Simulation summary

Formula; Space group; Case; Method; Remark; Result
W; Im-3m; free-standing 0.9 nm thick (110) film, 4 atomic layers; PBEsol on rescaled r2SCAN geometries; this method missed its lab check on elements' work functions; work function 4.92 eV
reaction Al(CH3CH(CH2)CH3)3* → Al(CH3CH(CH2)CH3)2* + CH3CH(CH2)CH3* on Al-terminated θ-CuAl2(001) precovered with 15.9 Al per nm²; -; supercell area of 1.83 nm²; rev-vdW-DF2; "this method missed its lab check on clean surfaces' barriers; the surface itself rearranges; a bond is so stretched that an adsorbate may be little more than its pieces; an adsorbed state may be short-lived; no saddle was found on the path"; energy barrier of the proposed pathway from the adsorbed reactant 0.02 eV
SiC; F-43m; recoiling C atom, bonded to 4 Si, 184-atom cell at 0 K, kicked about 3° off [110], 33° from pointing at a bonded neighbour, on a line that passes 0.2 Å from the C atom 3.1 Å ahead; r2SCAN molecular dynamics; "not checked against measurements; from the kinematics of one head-on collision with a free atom"; "E_min of Xe ions to transfer E_d (any surviving defect) 77.2 eV; minimum electron kinetic energy to reach the recoil threshold for any residual lattice damage 116 keV"
interstitial B segregated to the Al₃Sc(111)/WC-structured TaN(0001) interface with Ta termination of the TaN; -; A = 0.87 nm² per solute, coincidence lattice of 1:4 surface meshes, azimuthal rotation 0°, TaN strained by -1.6% and -1.6%; r2SCAN; "not checked against measurements; an idealized interface, with no sites tried inside the TaN"; ground-state-site segregation energy from an interstitial site in bulk Al₃Sc (negative if energetically favourable) -0.92 eV
first transition state in the aqueous cleavage of the Si-O bond of Si(OSiH3)3-OSiH3 (a cluster model of SiO2) by acid hydrolysis with H3O⁺; -; "3 further explicit waters, etchant at 1 mol/L, associative path; at this point: Si-O forms"; ωB97M-V/SMD//B3LYP-D4; the vibrations don't confirm a saddle; "Wiberg bond order between the central Si and the leaving O 0.56; partial charge on the central Si from IAO population analysis 1.88 e; IAO charge on the leaving O -0.97 e; Wiberg bond index (WBI) for the incipient Si–O bond 0.28"
C; Fd-3m; Hᵢ center, N_defect = 1e20 cm^-3, charge state -1, free-carrier scattering omitted; HSE06 (partly with r2SCAN force constants) + T-matrix and Boltzmann transport; "the same calculation in r2SCAN missed its lab check on dopants that give free carriers; from a small supercell, whose images affect the defect strongly"; "mean phonon scattering rate at 4 THz due solely to defect-induced IFC changes 0.15 ns⁻¹; mean phonon scattering rate at 6 THz due solely to defect-induced IFC changes 0.82 ns⁻¹; mean phonon scattering rate at 8 THz due solely to defect-induced IFC changes 3.0 ns⁻¹; mean phonon scattering rate at 12 THz due solely to defect-induced IFC changes 24 ns⁻¹; mean phonon scattering rate at 16 THz due solely to defect-induced IFC changes 90 ns⁻¹; mean phonon scattering rate at 24 THz due solely to defect-induced IFC changes 57 ns⁻¹"
gaseous FeBr(CO); -; name: bromo(carbonyl)iron; ωB97M-V//ωB97X-D3(BJ); not checked against measurements; "first vertical ionization energy 8.70 eV; adiabatic ionization potential 8.02 eV"
amorphous In-Ga oxide (In:Ga = 1:1); -; "O vacancy (charge +1; the missing O was bonded to 3 Ga; nearest metals Ga at 1.8 Å, Ga at 2.5 Å, Ga at 2.7 Å, In at 3.0 Å and Ga at 3.3 Å)"; HSE06 on r2SCAN geometries; "not checked against measurements; a learned potential made the glass; it may ionize in a larger cell; this form is never the stable one in HSE06"; "square root of the second central moment of the full EPR spectrum due to In, Ga and H hyperfine interactions 97.6 mT; RMS field spread σ_B of the whole In, Ga and H EPR hyperfine pattern about its center of gravity (largest single-nucleus contribution excluded) 34.0 mT; spin delocalization (participation ratio, fraction of the ~180-atom cell) 0.031"